Calculated properties

| Compound | Symmetry | Case | Theory | Result | measured |
|---|---|---|---|---|---|
| orthorhombic ordered Cd₀.₂₅Zn₀.₇₅Se | Amm2, orthorhombic | Sb-for-Se substitution (next to 2 Cd and 2 Zn), 1/16 substitution | r²SCAN | energy of substitution 2.68 eV | - |
| cubic CsBH₄ | F4̄3m, cubic | - | HSE06 | E_f -0.43 eV/atom | CsBH4 (Fm-3m): formation enthalpy -264 kJ/mol, or -0.456 eV/atom (298 K) |
| tetragonal Ti₅In₂Sn | I4/mmm, tetragonal | - | SevenNet-0 (machine-learned potential) | lowest zone-center optical phonon frequency (negative if imaginary) 74.29 cm⁻¹ | - |
| hexagonal Mo₂Ga₂C | P6₃/mmc, hexagonal | Ti-for-Mo substitution, 1/16 substitution | HSE06 | D(E) averaged from about 0.4 eV below to about 0.4 eV above EF 0.333 states/eV per atom | - |